{"compound": "monoclinic HgAg2SiSe3Te(010) surface", "space_group": "Cm, no. 8", "system": "8.3 Å film", "method": "r2SCAN meta-GGA", "calculated smallest direct gap [eV]": 1.700}